First-principles data

PBE0-D3(BJ) on r2SCAN+rVV10 geometries predicts that the reaction Al-O + H2S → Al-SH + H-O of one molecule with one Al-O bond in vitreous Al₂O₃ (mean over 2 typical bonds) (remark: barely checked against measurements; a learned potential made the glass; probably about 0.2 eV too low, to judge by coupled cluster on molecules; the search is unsure in glasses with a metal; many such bonds gave no path; the molecule may have easier ways to react; at some sites the attacked bond doesn't fully break; at some sites it includes a lasting rearrangement of the glass) has an energy of the transition state with respect to the separated reactants (free molecule and glass) of 3.94 eV.
optB88-vdW//r2SCAN+rVV10 gives the reaction [C2H3O2]* + Ru(EtCp)2 → EtCp* + [C2H3O2]Ru(EtCp)* (Ru(EtCp)2 = bis(ethylcyclopentadienyl)ruthenium) at a full inhibitor layer of acetic acid (bound by AcOH → C2H3O2* + ½ H2; 7.4 per nm²) on clean W(110) surface (1.48 nm² cell) (remark: not checked against measurements; from a constrained structure, not a true saddle) an energy of the transition state with respect to the separated reactants of 8.73 eV and a transition-state energy relative to the adsorbed state of 9.46 eV.
ωB97M-V//r2SCAN+rVV10 predicts that the reaction O-[C5H13O2Si]* + Mo(NtBu)2(NMe2)2 → O-Mo(NtBu)2(NMe2)* + [C5H13O2Si]NMe2 (Mo(NtBu)2(NMe2)2 = bis(tert-butylimido)bis(dimethylamido)molybdenum) at a full inhibitor layer of trimethoxy(propyl)silane (bound by Si(nPr)(OMe)3 + H* → SiC5H13O2* + CH4O; 2.8 per nm²) on amorphous SiO₂ with 4.1 OH/nm² (1.45 nm² cell) (remark: not checked against measurements; from a constrained structure, not a true saddle; one patch of a glass that a learned potential made; the slab has a lower form) has an energy of the transition state with respect to the separated reactants of 3.55 eV and a transition-state energy relative to the adsorbed state of 4.51 eV.
rev-vdW-DF2//r2SCAN+rVV10 gives the reaction [C2H5O]* + HfCl4 → Cl* + [C2H5O]HfCl3 at a full inhibitor layer of ethanol (bound by EtOH + OH* → C2H5O* + H2O; 5.9 per nm²) on amorphous HfO₂ with 6.7 OH/nm² (1.19 nm² cell) (remark: not checked against measurements; from a constrained structure, not a true saddle; one patch of a glass that a learned potential made; the top may be a constrained point on the way into the layer) an energy of the transition state with respect to the separated reactants of 0.16 eV.
optB88-vdW//r2SCAN+rVV10 gives the reaction HfCp2Me2 → Hf(C5H5)Me2* + C5H5* (HfCp2Me2 = bis(cyclopentadienyl)dimethylhafnium) on clean Ru(0001) surface (1.01 nm² cell) (remark: r2SCAN+rVV10 missed its lab check on barriers; a higher saddle may lie on the way) an energy of the transition state with respect to the separated reactants of -1.53 eV.
r2SCAN+rVV10 predicts that the reaction Hf(NMe2)4 → Hf(NMe2)3* + NMe2* (Hf(NMe2)4 = tetrakis(dimethylamido)hafnium) at a full inhibitor layer of 3-hexyne (bound by hexyne → C6H9* + ½ H2; 3.3 per nm²) on bare Mo(110) (1.54 nm² cell) (remark: not checked against measurements; a structure isn't fully relaxed; from a constrained structure, not a true saddle) has an energy of the transition state with respect to the separated reactants of 2.69 eV, a transition-state energy relative to the adsorbed state of 3.45 eV and an ETS(inhibited) − ETS(uninhibited), each at its best site of 5.89 eV.
HSE06-D3(BJ)//r2SCAN+rVV10 gives the reaction N-H* + HfCl4 → N-HfCl3* + HCl at a full inhibitor layer of butanoic acid (bound by nPrCOOH + NH2* → C4H7O2* + NH3; 4.3 per nm²), less one molecule per cell, on amorphous Si₃N₄ film surface with NH₂ and NH site densities of 4.3 and 4.3 nm⁻², respectively (1.16 nm² cell) (remark: not checked against measurements; its edge-sharing tetrahedra may be unusually reactive; one patch of a glass that a learned potential made; the slab has a lower form) an energy of the transition state with respect to the separated reactants of 0.11 eV, a transition-state energy relative to the adsorbed state of 1.71 eV, an ETS(inhibited) − ETS(uninhibited), each at its best site of 1.61 eV, a reaction energy to the adsorbed products, relative to the separated reactants of -0.52 eV and a reaction energy from the separated reactants to the separated products of -0.41 eV.
optB88-vdW//r2SCAN+rVV10 predicts that the reaction Ru(EtCp)2 → C14H17Ru* + H* (by C-H scission, on the surface's metal atoms; Ru(EtCp)2 = bis(ethylcyclopentadienyl)ruthenium) on bare TiN(100) (1.16 nm² cell) (remark: r2SCAN+rVV10 missed its lab check on barriers; crowded by its periodic images) has an energy of the transition state with respect to the separated reactants of 0.21 eV.
r2SCAN+rVV10 gives the etch step Cl(g) → Cl (on the site's own Si), with the surface's Si-Si and Si-Si (the named bond) parted (the first reaction of Cl• near the Si-Si back bond of (*Si)2SiCl2; once the site has reacted with 1 Cl2) on Si(111) with every top Si atom bearing a single Cl (1.15 nm² cell) (remark: this method missed its lab check on barriers; an adsorbed atom starts beneath the surface; another bond may react more easily; includes the strain of a crowded layer; semilocal DFT tends to lower or remove radicals' barriers; without the halogen atom's spin-orbit coupling) an ETS − E_separated reactants of -0.11 eV.